Calculated properties

In2Al2GaP4As (space group Imm2); GGA-PBEsol; volume 23 Å³/atom
Ag3AsSe4 (space group Pmn21); GGA-PBEsol; volume 24 Å³/atom
Hg2Zn2S3Se (space group Cm); Stillinger-Weber (force field); volume 23 Å³/atom
SnZnSeTe (space group P63mc); r2SCAN+rVV10; volume 30 Å³/atom